Simulation summary

formula, symmetry, method, result
Li4CrPaO6, C2, r²SCAN+U, nearest neighbours (Li–O) 1.99 Å; nearest neighbours (Cr–O) 2.00 Å; nearest neighbours (Pa–O) 2.14 Å
Ca2Cu4Ga3Sn, P-4m2, r2SCAN, colour CIELAB (L*) 87; colour CIELAB (a*) -1; colour CIELAB (b*) 10; colour CIELAB (C*) 10
FeUO4, Pca21, r²SCAN+U, largest spin moment within a sphere 3.41 μB; best other order less best altermagnet -1.7 meV per magnetic atom
Ag2SbTe, Amm2, r2SCAN, colour CIELAB (L*) 78; colour CIELAB (a*) 6; colour CIELAB (b*) 0.00; colour CIELAB (C*) 6
La4Zn2Al, R-3m, r2SCAN, states at the Fermi level 0.75 per eV per atom
Y2Pt2Al3, C2/m, r2SCAN, "electrons per atom (filled shells, Y 4d) 2.0; band centre from the Fermi level (filled shells, Y 4d) -2.42 eV; electrons per atom (filled shells, Pt 5d) 9.0; band centre from the Fermi level (filled shells, Pt 5d) -4.08 eV; electrons per atom (filled shells, Al 3p) 2.3; band centre from the Fermi level (filled shells, Al 3p) -3.29 eV"
SrIrF6, C2/m, r²SCAN shifted to the HSE06 gap, refractive index at 589 nm (at 34° from c) 1.69; refractive index at 589 nm (at 46° from a) 1.79; refractive index at 589 nm (along b) 1.80
Ca4Tl3Sn, P4/mmm, r2SCAN, "electrons per atom (filled shells, Sn 5p) 3.5; band centre from the Fermi level (filled shells, Sn 5p) -2.01 eV"
IrBrCl3, Cc, r²SCAN+rVV10, formation energy -0.56 eV per atom
Ba4MgIn2, R-3m, r2SCAN, interband ε2 (3 eV) 5.6; interband ε2 (5 eV) 4.6
Ca2PuHfN4, P2/m, r2SCAN, nearest neighbours (Hf–N) 2.24 Å; nearest neighbours (Pu–N) 2.33 Å; nearest neighbours (Ca–N) 2.49 Å
Ta2Mn3Fe, R-3m, r2SCAN, "sizes of spin moments (with spin-orbit coupling, Fe) 2.09 μB"
Y3BiS6, R-3, r²SCAN shifted to the HSE06 gap+SOC, refractive index at long wavelengths 2.60; electronic permittivity 6.74; refractive index at 589 nm 2.89; birefringence at long wavelengths 0.045; birefringence at 589 nm 0.080; onset of direct absorption at 1 per μm 2.45 eV
C12H24Cl2N4NiO18Sr2, P-1, HSE06, calculated band gap 3.84 eV
Sc2AgIn5, Pbam, r2SCAN, "electrons per atom (filled shells, Sc 3d) 2.0; band centre from the Fermi level (filled shells, Sc 3d) -1.59 eV; electrons per atom (filled shells, Ag 4d) 9.8; band centre from the Fermi level (filled shells, Ag 4d) -5.16 eV; electrons per atom (filled shells, In 5s) 1.1; band centre from the Fermi level (filled shells, In 5s) -5.71 eV"
CaNi2Si, Pmmn, r2SCAN, width of hyperbolic range 0.40 eV; mean interband ε2 from 800 to 2500 nm 19